Calculated properties

## AlS in R3m, anion: S
r²SCAN results
energy of hydrolysis to H2S: -2.06 eV per H₂O